| Formula | Space group | Case | Functional | Remark | Result |
|---|---|---|---|---|---|
| KNaBi₂Ti₄O₁₂ | Amm2, #38 | - | r²SCAN | - | calculated minimum vertical band gap 2.891 eV |
| ZnHgS2 | P21/m | on the lattice of CdHgS2 | r2SCAN+rVV10 | - | calculated minimum vertical band gap 1.198 eV |
| K₂AuCuSe₂ | C2/m, #12 | +0.75% biaxial strain parallel to (010) | r²SCAN | - | calculated minimum vertical band gap 1.718 eV |
| Pb2Zn2Se3Te | P3m1 | - | HSE06 | - | calculated minimum vertical band gap 1.792 eV |
| Hf₂N₂Se | P6₃/mmc, #194 | - | HSE12 | - | calculated minimum vertical band gap 3.101 eV; median photon energy of the optical transitions 7.129 eV |
| MgSc₂O₄ | Cmce, #64 | - | r2SCAN0 | - | calculated minimum vertical band gap 6.337 eV |
| cubic double perovskite lead indium niobate | - | - | DD-r2SCANH | - | calculated minimum vertical band gap 4.012 eV |
| SrMgCu₂As₂ | P-3m1, #164 | - | SCAN | doubtful: the gap is so narrow that the bands may be crossed or inverted | calculated minimum vertical band gap 0.207 eV |